Simulation summary

According to PBEsol, randomly distributed O interstitials in cubic NiSi₂ (nickel disilicide) [Fm3̄m] (12.1 per 100 lattice sites) (remark: many defects may have changed form on relaxing; not fully relaxed) has an RMS atomic displacement from lattice sites of 0.34 Å, a largest principal strain against the perfect crystal at equal volume (in any cell, uncertain by up to 2 points) of 2.4 %, an average CN (interstitial–Si) of 2 and an average CN (interstitial–Ni) of 1.

According to PBEsol, hydrogen atoms randomly occupying nitrogen lattice sites in tetragonal W₂N (ditungsten nitride) [I4₁/amd] (3.1 per 100 lattice sites, or 9% of the N sites) has an RMS atomic displacement from lattice sites of 0.06 Å and a largest principal strain against the perfect crystal at equal volume (in any cell, uncertain by up to 2 points) of 1.3 %.

According to PBEsol, randomly distributed O interstitials in tetragonal WSi₂ (tungsten silicide) [I4/mmm] (12.2 per 100 lattice sites) has an RMS atomic displacement from lattice sites of 0.24 Å, a largest principal strain against the perfect crystal at equal volume (in any cell, uncertain by up to 2 points) of 2.6 %, an average CN (interstitial–Si) of 2.2 and an average CN (interstitial–W) of 1.9.

According to PBEsol, randomly placed interstitial B atoms in Ta [Im-3m] (3.0 per 100 lattice sites) has an RMS atomic displacement from lattice sites of 0.14 Å, a largest principal strain against the perfect crystal at equal volume (in any cell, uncertain by up to 2 points) of 0.5 % and an average CN (interstitial–Ta) of 6.

At the PBEsol level, aluminum atoms randomly occupying copper lattice sites in monoclinic intermetallic CuAl [C2/m] (3.0 per 100 lattice sites, or 6% of the Cu sites) shows an RMS atomic displacement from lattice sites of 0.06 Å and a largest principal strain against the perfect crystal at equal volume (in any cell, uncertain by up to 2 points) of 0.7 %.

According to PBEsol, randomly placed H atoms on N sites in Ta2N [P-3m1] (6.1 per 100 lattice sites, or 18% of the N sites) has an RMS atomic displacement from lattice sites of 0.03 Å and a largest principal strain against the perfect crystal at equal volume (in any cell, uncertain by up to 2 points) of 1.5 %.

At the PBEsol level, randomly placed Sc vacancies in Al2Sc [Fd-3m] (5.9 per 100 lattice sites, or 18% of the Sc sites) shows an RMS atomic displacement from lattice sites of 0.05 Å and a largest principal strain against the perfect crystal at equal volume (in any cell, uncertain by up to 2 points) of 0.1 %.

According to PBEsol, a random distribution of vanadium vacancies in hexagonal VSi₂ (vanadium disilicide) [P6₂22] (12.2 per 100 lattice sites, or 37% of the V sites) has an RMS atomic displacement from lattice sites of 0.18 Å and a largest principal strain against the perfect crystal at equal volume (in any cell, uncertain by up to 2 points) of 1.2 %.

At the PBEsol level, randomly distributed C interstitials in cubic NiAl (nickel monoaluminide) [Pm3̄m] (6.1 per 100 lattice sites, begun on the site that a DFT search chose) (remark: the interstitials may not be on their most stable site; many interstitials left their starting site; a cell changed shape, which a film might not allow; not fully relaxed) shows an RMS atomic displacement from lattice sites of 0.25 Å, a largest principal strain against the perfect crystal at equal volume (in any cell, uncertain by up to 2 points) of 3.3 %, an average CN (interstitial–Al) of 2.6 and an average CN (interstitial–Ni) of 3.6.

At the PBEsol level, chlorine atoms randomly occupying iridium lattice sites in cubic intermetallic IrAl [Pm3̄m] (2.8 per 100 lattice sites, or 6% of the Ir sites) (remark: many defects may have changed form on relaxing) shows an RMS atomic displacement from lattice sites of 0.13 Å and a largest principal strain against the perfect crystal at equal volume (in any cell, uncertain by up to 2 points) of 0.8 %.

According to PBEsol, randomly placed interstitial N atoms in TiSi2 [Fddd] (6.2 per 100 lattice sites) has an RMS atomic displacement from lattice sites of 0.16 Å, a largest principal strain against the perfect crystal at equal volume (in any cell, uncertain by up to 2 points) of 2.5 %, an average CN (interstitial–Si) of 2 and an average CN (interstitial–Ti) of 1.2.

According to PBEsol, randomly placed interstitial C atoms in Ti [P63/mmc] (3.1 per 100 lattice sites) has an RMS atomic displacement from lattice sites of 0.04 Å, a largest principal strain against the perfect crystal at equal volume (in any cell, uncertain by up to 2 points) of 0.2 % and an average CN (interstitial–Ti) of 6.

At the PBEsol level, randomly distributed O interstitials in cubic Cu (copper) [Fm3̄m] (5.8 per 100 lattice sites) shows an RMS atomic displacement from lattice sites of 0.12 Å, a largest principal strain against the perfect crystal at equal volume (in any cell, uncertain by up to 2 points) of 0.6 % and an average CN (interstitial–Cu) of 6.

At the PBEsol level, site-exchange disorder in hexagonal intermetallic Al₅W [P6₃22] (long-range order parameter -0.01, where 1 is ordered and 0 random) (remark: a cell changed shape, which a film might not allow) shows an RMS atomic displacement from lattice sites of 0.12 Å and a largest principal strain against the perfect crystal at equal volume (in any cell, uncertain by up to 2 points) of 3.6 %.

According to PBEsol, randomly placed S atoms on C sites in TaC [Fm-3m] (12.0 per 100 lattice sites, or 24% of the C sites) has an RMS atomic displacement from lattice sites of 0.23 Å and a largest principal strain against the perfect crystal at equal volume (in any cell, uncertain by up to 2 points) of 1.1 %.

According to PBEsol, antisite disorder in Al2Ca [Fd-3m] (long-range order parameter 0.76, where 1 is ordered and 0 random) has an RMS atomic displacement from lattice sites of 0.30 Å and a largest principal strain against the perfect crystal at equal volume (in any cell, uncertain by up to 2 points) of 1.2 %.